gaseous IrCl2Br2 (name: dibromodichloroiridium) was studied in binary-encounter-Bethe (BEB) theory on Hartree-Fock orbitals with an ωB97M-V threshold (remark: not checked against measurements; its ionization threshold is unsure; a ground state's spin is unsure), where its total electron-impact ionization cross section at 10 eV equals 0.0744 Å², its total electron-impact ionization cross section at 12 eV equals 0.447 Å² and its total electron-impact ionization cross section at 15 eV equals 2.47 Å². The recoil ejection of HfCl from the surface of amorphous HfO2 with 6.7 OH per nm², then with OH replaced by Cl at 5.0 per nm² (kick along the outward normal to the group HfCl as a whole, which has 3 Hf-O and 2 Hf-Cl bonds to the surface and whose Hf lies 2.36 Å below the highest atom, 1.19 nm² cell at 0 K) was studied in r2SCAN meta-GGA (remark: a learned potential made the glass), where its average Hf-O bond length to the surface before the kick equals 2.01 Å, its average Hf-Cl bond length to the surface before the kick equals 2.75 Å, its Hf-Cl bond length within the group before the kick equals 2.37 Å, its group Bader charge q_Bader before recoil equals 1.88 e, its Bader effective charge of the struck hafnium atom before momentum transfer equals 2.53 e and its average Bader charge on the bonded Cl neighbours prior to recoil equals -0.67 e.